DFT results

## transition state of the gas-phase protolysis Si(CH3)3(N(CH3)2) + HBr → SiBr(CH3)3 + HN(CH3)2, step 2 of 2 on the singlet surface
ωB97X-D3(BJ) results
scissile Si–N bond distance: 2.08 Å
MBO(Si–N) for the bond broken during the reaction: 0.60
scissile H–Br bond distance: 2.31 Å
MBO(H–Br) for the bond broken during the reaction: 0.09
d(Si–Br) for the bond formed by the reaction: 2.56 Å
Si-Br Mayer bond order (bond formed by the reaction): 0.68

## intermediate 1 for H3O⁺-assisted hydrolytic cleavage of the Si-N bond of Si(NH2)2(OH)-NHSiH3 (Si₃N₄ model cluster) in aqueous solution, 4 further explicit waters, etchant at 1 mol/L, associative path; at this point: adduct
B3LYP-D4/C-PCM results
length of the Si–N bond to the leaving group: 1.727 Å

## first reaction intermediate formed when the H2PO4⁻ ion cleaves the Si-N bond of Si(CH3)(NH2)2-NHSiH3 (a model cluster for SiCN) in aqueous solution, 3 further explicit waters, etchant at 1 mol/L, associative path; at this point: adduct
B3LYP-D4/C-PCM results
length of the Si–N bond to the leaving group: 1.743 Å
Si–O distance to the incoming group: 1.776 Å
entering group–reaction centre–leaving group bond angle: 88 degrees

## second transition state of the Si-N bond-breaking wet-etch reaction between aqueous HF and Si(OH)3-NHSiH3 (SiN_x cluster model), 6 further explicit waters, etchant at 1 mol/L, associative path; at this point: Si-N breaks
B3LYP-D4/C-PCM results
length of the Si–N bond to the leaving group: 2.886 Å
absolute value of the imaginary frequency: 49 cm⁻¹

## third activated complex formed as the HF2⁻ ion breaks the Si–N bond of Si(OH)3-NH2 (a cluster mimicking silicon nitride) in aqueous solution, no further explicit waters, etchant at 1 mol/L, associative path; at this point: Si-N breaks
B3LYP-D4/C-PCM results
length of the Si–N bond to the leaving group: 2.484 Å
absolute value of the imaginary frequency: 116 cm⁻¹

## the first intermediate in the aqueous cleavage of the Si-N bond of SiF2-NH in the ring SiF2NH(SiH2NH) (a cluster model of silicon nitride) by H3PO4, 3 further explicit waters, etchant at 1 mol/L, associative path; at this point: adduct
B3LYP-D4/C-PCM results
length of the Si–N bond to the leaving group: 1.768 Å
Si–O distance to the incoming group: 1.943 Å
entering group–reaction centre–leaving group bond angle: 86 degrees

## fourth transition state in the aqueous cleavage of the Si-N bond of Si(NHSiH3)(NH2)2-NHSiH3 (a cluster model of silicon nitride) by H3PO4 with H3O⁺, 3 further explicit waters, etchant at 1 mol/L, its parts already together, associative path; at this point: Si-N breaks
B3LYP-D4/C-PCM results
length of the Si–N bond to the leaving group: 2.717 Å
absolute value of the imaginary frequency: 87 cm⁻¹

## intermediate of the aqueous HF reaction breaking the Si-N linkage in the SiN_x cluster model Si(OH)3-NHSiH3, 2 further explicit waters, etchant at 1 mol/L, associative path; at this point: adduct
B3LYP-D4/C-PCM results
length of the Si–N bond to the leaving group: 1.960 Å
Si–F distance to the incoming group: 1.710 Å
entering group–reaction centre–leaving group bond angle: 179 degrees